crystal  case  functional  remark  mean QTAIM charge of the cations in cation plane 1 from the surface (top and bottom averaged) [e]  mean QTAIM charge of the cations in cation plane 2 from the surface (top and bottom averaged) [e]  mean QTAIM charge of the cations in cation plane 3 from the surface (top and bottom averaged) [e]  mean QTAIM charge of the cations in cation plane 4 from the surface (top and bottom averaged) [e]
freestanding (110)-oriented rutile GeO2 (P42/mnm) film 8 cation layers thick  bare  r²SCAN+rVV10  not checked against measurements  2.51  2.59  2.59  2.59